Al1 H6 La1 (R-3m) / PBEsol / ΔHf: -0.39 eV/atom
TaNbCN (R3m), (11-20) surface, 9.4 Å film / PBEsol / work function: 3.96 eV
ordered InP0.5Sb0.5(11-20) surface (P3m1), 8.7 Å film / r2SCAN / electron affinity χ: 3.75 eV
Hf1 Nb1 Si8 Ta6 (Amm2) / LDA (VWN) / D(E) averaged from about 0.4 eV below to about 0.4 eV above EF: 0.440 states/eV per atom
O2 Si1, (0001) slab, about 7 Å thick, with S for the outermost O / LAK / electron affinity χ: 4.08 eV
iridarsenite (IrAs2) (P2_1/c), (010) face, 6.1 Å film / PBEsol / γ_surf: 1.48 J/m^2
Ge5 Si1(100) surface (Imm2), 6.0 Å film, hydrogen-capped / PBE (remark: doubtful: it includes the strain energy of another functional's geometry) / surface energy referenced to the bulk and molecular H2: 0.320 J/m^2
H1 Si4, freestanding sheet, with F for the outermost H / PBEsol / average nearest-neighbor distance: 2.058 Å / vertical distance between the top and bottom atoms: 13.48 Å / minimum distance d_min from a substitution site to any atom in the rest of the slab: 1.627 Å
Mg1 O8 Sn6 Zn1, freestanding sheet / PBEsol / alloy formation energy referenced to the corresponding Sn3ZnO4 and Sn3MgO4 sheets: 0.291 meV/atom / hole eff. mass (directional harmonic avg.): 7.572 m₀
W2Mo2S7Se (Pm) / LDA (remark: doubtful) / electron effective mass m*: 0.57 m₀
As1 Be1 K4 P1 (R3m) / PET-MAD-S 1.6 (machine-learned potential) / minimum optical phonon frequency ω_min at the Γ point (imaginary modes negative): 48.79 cm-1
WMoS2Se2 (Pm) / r2SCAN+D3(BJ) / mean layer spacing: 6.391 Å
Cu3Au-type TiPt3 / rev-vdW-DF2 (remark: doubtful: it includes the strain energy of another functional's geometry) / ΔHf: -0.87 eV/atom
Si8 Ta1 W3(010) surface (Cmmm), 7.9 Å film / LDA / D(E) averaged from about 0.2 eV below to about 0.2 eV above EF: 0.606 states/eV per atom
PtAl2 (I4/mmm), Ag substituting for Pt, under +1% of biaxial strain in the (001) plane, 1 in 8 / LDA / D(E) averaged from about 0.4 eV below to about 0.4 eV above EF: 0.396 states/eV per atom
RuRhAl2 (P4/mmm), (110) surface, 10.5 Å film / r2SCAN (remark: doubtful: it includes the strain energy of another functional's geometry) / γ_surf: 2.38 J/m^2